Simulation summary

We ran HSE06 on In32 Rh1 S31 (P1, No. 1) and found that its calculated band gap E_g is 1.1 eV.
When La2NiSb (Pnma) is calculated with r2SCAN+rVV10, the bulk modulus B is 58 GPa.
We ran r2SCAN, against HSE06's band edges on a chromium atom occupying a gallium lattice site in Ga1 P1 S1 Zn1 (R3m, No. 160) and found that its depth of the donor charge transition level from the CBM is 2.12 eV, its acceptor level above the VBM is 1.66 eV and its deepest defect level measured from the nearest band edge is 1.12 eV.
When a (0001) slab of Ge3 Sc5 (P63/mcm, No. 193) is calculated with r²SCAN (remark: on (0001), with the saddle 0.39 eV below the gas), the dissociative adsorption barrier of gas-phase NH3 (r2SCAN) is 0.00 eV.
We ran r²SCAN on nitrogen at an interstitial site in Ga5 Ta6 (P63/mmc, No. 194) and found that its binding energy of a single interstitial N atom is 0.62 eV, its ΔV on adding one N atom is 6.4 Å^3 and its net cell magnetic moment change ΔM for one added N atom is 0.00 μB.
When La2 O1 Sc2 (P4/mmm, No. 123) is calculated with r2SCAN+rVV10, the magnetic moment per atom is 0.0 μB/atom.
We ran r2SCAN+rVV10 on the (111) surface of Bi4Sb3Te (Pm) and found that its surface energy is 0.4 J m-2.
When a (001) slab of Ni1 Si1 V1 (Pnma, No. 62) is calculated with r²SCAN, the surface energy is 2.5 J m-2.